Simulation summary

* hydroxylated (0001) surface of α-Al$_{2}$O$_{3}$ with a bridging OH density of 15.3 nm⁻², Si atom (in a molecule with no bond to the surface; bonded to 2 N and 2 C) of intact adsorbed SiMe2(NMe2)2, adsorbed at an areal density of 0.73/nm²: r2SCAN ΔSCF on r2SCAN+rVV10 geometries (remark: not checked against measurements) core-level Si 2p3/2 binding-energy shift (relative to Si bonded to 2 N and 2 C in gaseous SiMe2(NMe2)2) -0.38 eV, initial-state part of the Si 2p3/2 shift (relative to Si bonded to 2 N and 2 C in gaseous SiMe2(NMe2)2) 0.37 eV, final-state (screening) part of the Si 2p3/2 shift (relative to Si bonded to 2 N and 2 C in gaseous SiMe2(NMe2)2) -0.75 eV
* amorphous HfO$_{2}$ surface with OH at an areal density of 6.7 nm⁻², Si atom (bonded to 2 H, and to 2 O and 2 Hf of the surface) of intact adsorbed SiH2, adsorbed at an areal density of 0.84/nm²: HSE06 ΔSCF on r2SCAN+rVV10 geometries (remark: not checked against measurements; one small patch, and a learned potential made the glass; at best metastable, as a reacted form is lower; a bond of the surface opens) core-level Si 2p3/2 binding-energy shift (relative to Si bonded to 2 H in gaseous SiH2) -3.12 eV
* Mo(110) with one threefold-site O atom per two top-layer Mo atoms (2×1 periodicity), Si atom (in SiH3; bonded to 3 H, and to O of the surface) of the adsorbed product of the step SiH3(NiPr2) → SiH3* + NiPr2*, adsorbed at an areal density of 0.89/nm²: PBEsol ΔSCF on r2SCAN+rVV10 geometries (remark: not checked against measurements; the product may have lower forms) core-level Si 2p3/2 binding-energy shift (relative to Si bonded to 3 H and N in gaseous SiH3(NiPr2), after adding the adsorbate-free surface's work function) 0.05 eV
* Si(100)-(2×1) with every dimer capped by one NH$_{2}$ and one H, the NH$_{2}$ groups aligned on one side of the row, Si atom (bonded to 3 Cl and Si, and to N of the surface) of intact adsorbed Si2Cl6, adsorbed at an areal density of 0.85/nm²: r2SCAN ΔSCF on r2SCAN+rVV10 geometries (remark: not checked against measurements) core-level Si 2p3/2 binding-energy shift (relative to Si bonded to 3 Cl and Si in gaseous Si2Cl6) -2.46 eV, initial-state part of the Si 2p3/2 shift (relative to Si bonded to 3 Cl and Si in gaseous Si2Cl6) -0.94 eV, final-state (screening) part of the Si 2p3/2 shift (relative to Si bonded to 3 Cl and Si in gaseous Si2Cl6) -1.52 eV
* clean β-Ga$_{2}$O$_{3}$(010) surface, Si atom (in C3H9Si; bonded to 3 C, and to O of the surface) of reacted SiMe3Cl (split into C3H9Si (on O) and Cl (on Ga)), adsorbed at an areal density of 0.73/nm²: r2SCAN ΔSCF on r2SCAN+rVV10 geometries (remark: not checked against measurements; the surface is metastable, as it has a lower form; other products may be lower) core-level Si 2p3/2 binding-energy shift (relative to Si bonded to 3 C and Cl in gaseous SiMe3Cl) -0.07 eV, initial-state part of the Si 2p3/2 shift (relative to Si bonded to 3 C and Cl in gaseous SiMe3Cl) 0.93 eV, final-state (screening) part of the Si 2p3/2 shift (relative to Si bonded to 3 C and Cl in gaseous SiMe3Cl) -1.00 eV